In the lab, unstrained NiAs2 (rammelsbergite, Pnnm) shows a density of 7.091 g/cm³ (X-ray density). We ran GGA-PBEsol on NiAs2 (space group C2/c) (+1% uniaxial strain along [001]) and found that its cell parameter a is 6.583 angstrom, its b is 5.910 angstrom, its unit-cell edge length c is 5.994 angstrom, its calculated density is 6.735 g/cm^3, its mean nearest-neighbour distance is 2.289 angstrom and its minimum first-shell distance around As is 2.289 angstrom.